crystal	case	functional	remark	uncorrected ΔEox (stoichiometric → oxidised interface, vs. O₂ at 0 K) [eV per O added]
MFM capacitor at V = 0 (film: Pca21 HfO₂ (001), both electrodes: W (110))	8 cation planes thick, bcc W strained to fit the film, abrupt single-domain model, polarization counted from cubic fluorite, with 1/2 O added for each outermost cation at its top interface, polarized toward the top interface	RPBE on r2SCAN+rVV10 geometries	not checked against measurements; includes any change in the interface's reconstruction	-3.40
short-circuited Pt(111)/Hf₀.₅Zr₀.₅O₂(111)/Pt(111) capacitor with the film in the ferroelectric Pca2_1 phase	6 cation planes thick, ordered alloy, fcc Pt strained to fit the film, abrupt single-domain model, polarization counted from cubic fluorite, with 1 O added for each outermost cation at its top interface, polarized toward the top interface	LDA on r2SCAN+rVV10 geometries	not checked against measurements; an electrode reconstructed; an energy is sensitive to the k-mesh; an electrode reconstructed in the reference capacitor; includes any change in the interface's reconstruction	-1.20
zero-bias junction of FE Hf₀.₅Zr₀.₅O₂(001) (Pca2_1) with O-terminated IrO₂(100) on both sides	8 cation planes thick, ordered alloy, rutile IrO2 strained to fit the film, abrupt single-domain model, polarization counted from cubic fluorite, with 1 O added for each outermost cation at its top interface, polarized away from the top interface	PBEsol on r2SCAN+rVV10 geometries	not checked against measurements; the film became distorted at an interface; the reference film became distorted at an interface; includes any change in the interface's reconstruction	0.53
zero-bias junction of FE Hf₀.₅Zr₀.₅O₂(001) (Pca2_1) with N-terminated TiN(111) on both sides	8 cation planes thick, ordered alloy, rock-salt TiN strained to fit the film, abrupt single-domain model, polarization counted from cubic fluorite, with 1 O added for each outermost cation at its top interface, polarized away from the top interface	RPBE on r2SCAN+rVV10 geometries	not checked against measurements; an electrode reconstructed; an electrode reconstructed in the reference capacitor; includes any change in the interface's reconstruction	-2.23
a shorted capacitor of wurtzite Al0.67Sc0.33N (0001) between Ti-ended TiN(111) electrodes	8 cation planes thick, ordered alloy with zigzag chains of the rarer cation, rock-salt TiN strained to fit the film, single domain, with 1/3 O added for each outermost cation at its top interface, polarized away from the top interface	RPBE on r2SCAN+rVV10 geometries	not checked against measurements; the electrode is strained by up to 5.6%; an interface reacted; includes any change in the interface's reconstruction	-3.25
MFM capacitor at V = 0 (film: Pca21 ZrO₂ (001), both electrodes: Mo (110))	8 cation planes thick, bcc Mo strained to fit the film, abrupt single-domain model, polarization counted from cubic fluorite, with 1 O added for each outermost cation at its top interface, polarized toward the top interface	RPBE on r2SCAN+rVV10 geometries	not checked against measurements; an energy is sensitive to the k-mesh; includes any change in the interface's reconstruction	-3.38